{"compound": "NV⁻ in 3C-SiC (3 side Sn, ε = (−1, −1, +2)%)", "method": "r2SCAN with broken-symmetry determinants", "ES − ET [eV]": 0.21}